[r2SCAN on r2SCAN+rVV10 geometries] bare cubic TaN(100), distorted, surface Ta atom (bonded to 5 N, and to F of the adsorbate; 0.6 Å below the adsorbate-free surface's top heavy atom; one of 2 alike) beside intact adsorbed BF3, coverage 0.65 per nm² (remark: the thin slab distorts; the surface is metastable, as it has a lower form): Q_Bader of Ta (ground state) = 1.77 e, Bader charge of Ta with the core hole (hole charge included) = 1.28 e
[HSE06] monoclinic HfO2 [P21/c], Si on Hf's site next to a vacancy of O, on the O site with 3 Hf neighbours at a mean 2.08 Å, net spin 0 μB at charge -2 and 1 μB at charge -3, in a metastable form at charge -2 (remark: it has rearranged away from the named sites; one charge is never the lowest (negative U); the host also self-traps holes; from an extrapolated curve; such barriers missed their lab check, and real ones can be far lower): ΔEb for h⁺ capture (Marcus), initial charge state -3 = 2.35 eV
[PBEsol ΔSCF on r2SCAN geometries] monoclinic ZrO2, Ca-Nb pair (Ca_{Zr}–Nb_{Zr}), charge -1, atom: O with 1 Nb at 1.85 Å, 1 Zr at 2.19 Å and 1 Ca at 2.28 Å, 1.9 Å from the defect (remark: such values missed their lab check): oxygen 1s core-electron binding energy minus its value at the same site in the defect-free lattice = -0.08 eV, O 1s XPS chemical shift vs. the mean of all oxygen sites in the defect-free crystal = -0.31 eV
[transition-state theory on RPBE//r2SCAN+rVV10] β-Si3N4(0001) at surface densities of 6.0 F nm⁻² and 6.0 NH nm⁻², etch step (*N)2SiF2 + FNO(g) → (*N)SiF3 + *N(NO) (FNO breaking the Si-N back bond; once the site has reacted with 1 HF; the site also has a dative bond to *NH2), 1.50 nm² cell (remark: r2SCAN+rVV10 missed its lab check on barriers; a lower path may exist): log10 reaction rate (s⁻¹ per free site, from gas, 1 Torr, 25 °C) = -21.0, log10 reaction rate (s⁻¹ per free site, from gas, 1 Torr, 250 °C) = -11.7, log10 reaction rate (s⁻¹ per free site, from gas, 1 Torr, 600 °C) = -6.5
[rev-vdW-DF2] Sb_2 on H-terminated Si(100)-(2×1), one H per dimer atom, unreacted with the surface (remark: the same calculation in r2SCAN+rVV10 missed its lab check; rests on an intact structure that is metastable against reacting with the surface): relative energy of the upright or heaped isomer with respect to the flat-lying isomer = -0.01 eV
[CCSD(T)//ωB97X-D3(BJ)] gas-phase dissociation Mo(allyl)(CO)2 → Mo(allyl)(CO) + CO (remark: not checked against measurements; some of this molecule's thresholds have a large triples correction; a ground state's spin is unsure): 0 K bond dissociation energy = 1.70 eV
[r2SCAN+rVV10 + transition-state theory with a kT/h prefactor] As_2O≡Ga• defect near the interface of Al2O3 on cation-ended In0.5Ga0.5As(001), 0.5 Å into the In0.5Ga0.5As from interface 1, the upper cation-terminated (001) face of In0.5Ga0.5As against Al2O3, total charge 0, reaction: among the atoms of Ga• + HCl, a step that breaks As-In, In-O, O-Al and Cl-H and forms In-O, In-Cl, Ga-H and Al-O (remark: one path at one site in one model; a more direct path may be much lower; an end point may not be fully relaxed; not checked against measurements): log10 of the backward rate constant in s⁻¹, including ZPE correction, at 125 °C = 7.8, log10 of the backward rate constant in s⁻¹, including ZPE correction, at 400 °C = 10.1
[PBEsol] (Na, Ta) co-substituted perovskite BaTiO3 (1 Na on Ba sites and 1 Ta on Ti sites per 8 formula units), one quasi-random cell, stress-free, space group Cm, pseudocubic axes a ≤ b ≤ c, single domain at 0 K and fixed strain (remark: the same calculation in r2SCAN+rVV10 missed its lab check; the cell is polar, so this may be a frozen ferroelectric's response): minimum principal static relative permittivity = 41.6, principal static dielectric constant ε2 (ε1 ≤ ε2 ≤ ε3) = 66.6, static dielectric constant εs (largest principal component) = 70.2
[ωB97M-V//ωB97X-D3(BJ)] product complex of the gas-phase reaction Al(CH3CH(CH3)O)(CH3)2 + Si(OH)3(Si(OH)3) → Al(CH3CH(CH3)O)(Si(OH)3)(CH3) + Si(OH)3(CH3), singlet; second reactant: a molecular model of an oxygen vacancy, which is an Si-Si bond; surface modeled: silica (remark: not checked against measurements): enthalpy at 298 K with respect to the infinitely separated reactants = -144.7 kJ/mol
[r²SCAN] GaP (F-43m) with Si on 1.56% of the P sites (3.9×10²⁰ cm⁻³), periodic array of neutral dopants, at the undoped r2SCAN lattice (remark: not checked against measurements): direction-averaged linear strain of the lattice at zero stress = 0.046 %, lattice strain Δa/a0 normalised by the number of dopant atoms per unit volume = 1.19 Å³, calculated strain-only band gap change ΔEg on doping = 0.002 eV
[r2SCAN molecular dynamics] bare W(100), one impact of a neutral 8 eV He atom, incident along the normal, on a line that passes 1.87 Å from W at the top and 0.60 Å from W 1.5 Å below the top, slab at 0 K (remark: one trajectory, not a mean): largest depth attained by He along the inward normal from the uppermost host atom (negative above it) = 0.41 angstrom, projectile–W distance of closest approach = 1.41 angstrom, max. recoil KE of any W slab atom = 0.33 eV
[HSE06] AlN, Hf-vacancy pair (Hf_{Al}–V_{N}), charge -1, spin 1/2, about C1 symmetry, nucleus: N with 4 Al at 1.87 to 1.96 Å, 3.53 Å from the atom with the most spin, mean of 2 alike: isotropic part of the nitrogen-14 hyperfine tensor = 24.6 MHz, nitrogen-14 anisotropic hyperfine parameter (A∥ − a)/2 = 2.55 MHz, e²Qq/h (¹⁴N) = -0.23 MHz, asymmetry parameter of the electric-field-gradient (EFG) tensor = 0.89, spin-up minus spin-down electron count in the atom's Voronoi cell = 0.061 electrons, s-projected spin magnetization within the atom's PAW sphere = 0.009 electrons
[r2SCAN+rVV10] gallium-doped ZrO2 in the polar Pca2_1 phase, Ga on 6.25% of cation sites with compensating V_O on 1.56% of O sites, (001) film at 0% biaxial strain, one quasi-random Zr30Ga2O63 cell, uniform polarization reversal with oxygen crossing the cation planes, through Pbcm (remark: this method missed its lab check; real films switch at far lower fields): forward intrinsic coercive field (maximum-slope estimate from the switching path) = 15.0 MV/cm, Ec (intrinsic, max. path slope, backward) = 12.5 MV/cm
[r2SCAN+rVV10] a single Co adatom on Mo(110) with Ti in a quarter of its top layer (remark: functionals disagree on its spin; the added element's arrangement is assumed): shortest distance to an Mo atom at the most stable adsorption site = 2.42 angstrom, height above the topmost atom of the clean surface at the most stable adsorption site = 1.72 angstrom, net Bader charge at the lowest-energy adsorption site = -0.34 e, Hirshfeld spin moment (absolute value) of the adsorbed atom at its global-minimum adsorption site = 1.98 μB
[r²SCAN] amorphous mixed oxide of indium, gallium and zinc in the atomic proportions 2:3:1, H atom (of a hydroxyl; nearest O at 0.982 and 1.80 Å; its O has Ga at 1.91 Å (which has 4 O), In at 2.25 Å (5 O), Zn at 2.45 Å (5 O)) at interstitial H (charge +1; as a hydroxyl; nearest metals Ga at 2.5 Å, In at 2.7 Å, In at 2.9 Å, Zn at 3.1 Å and Ga at 3.1 Å) (remark: such values missed their lab check, which had only other elements; a learned potential made the glass): C_Q(²H) = 0.237 MHz, EFG tensor asymmetry = 0.07
[HISS + one-dimensional multiphonon theory with HSE06 coupling] α-Al2O3, substitutional Ta impurity at the Al site (Ta_{Al}), net spin 1 μB at charge -3 and 0 μB at charge -4, in a metastable form at charge -4 (remark: one charge is never the lowest (negative U); the repulsion is overstated; depends on where the coupling is taken; such values missed their lab check badly, and real capture can be far faster): direct multiphonon-emission cross section for conduction-band electron capture at room temperature, q = -3 = 1.4e-21 cm²